Simulation summary

compound	system	theory	remark	binding energy offset of the aluminum 2p3/2 photoemission peak from the substrate's own peak [eV]
bare RuAl(110)	surface Al atom (bonded to 6 Ru and 3 Al, and to S of the adsorbate; level with the adsorbate-free surface's top heavy atom) beside reacted H2S (split into S (on Al and Ru) and 2 × H (on Ru)), coverage 1.00 per nm²	PBEsol ΔSCF on r²SCAN+rVV10 geometries	its lab check passed, but had no case like this; other products may be lower	0.52